According to DFT (r2SCAN), CaCoFeGe2 (space group I-4m2) (remark: doubtful) has a volume of 16.8 Å³/atom.
According to hybrid DFT (HSE06), CuPN2 (space group I-42d) has a volume of 9.6 Å³/atom.